First-principles data

| compound | symmetry | functional | result |
|---|---|---|---|
| orthorhombic Ba2Tl2O5 | Ima2 | r²SCAN | heat of formation -1.76 eV/atom |
| orthorhombic Hg3Rb2Te4 | Ibam | HSE06 | calculated E_gap 1.93 eV |
| tetragonal FeCdF4 | I4_1md | r2SCAN+U | net magnetic moment μ 0.00 μB/atom |
| orthorhombic CaSe2 | Pnnm | GGA-PBE | crystal density 3.69 g/cc; decomposition energy (negative if stable) 122 meV per atom; cohesive energy per atom 3.62 eV/atom |
| RbU2O6 | Pmc21 | r²SCAN | crystal density 6.85 g/cc; cohesive energy per atom 6.40 eV/atom |
| orthorhombic TeF4 | P2_12_12_1 | r2SCAN+rVV10 | net magnetic moment μ 0.00 μB/atom |
| monoclinic BaB2S4 | Cc | GGA-PBE | calculated min. direct gap 2.84 eV |
| tetragonal AlScLi2O4 | I-4m2 | r²SCAN | net magnetic moment μ 0.00 μB/atom |
| hexagonal Co3LuB2 | P6/mmm | r²SCAN | G 144.8 GPa; Young's modulus (Y) 357 GPa |
| tetragonal Cd3Cs2Te4 | P4_2/mcm | r2SCAN+rVV10 | heat of formation -0.85 eV/atom |
| tetragonal Mn4NaHO4 | I-4 | HSE06 | calculated E_gap 2.84 eV |
| monoclinic VFeLa2O6 | P2_1/c | r2SCAN+U | heat of formation -3.05 eV/atom |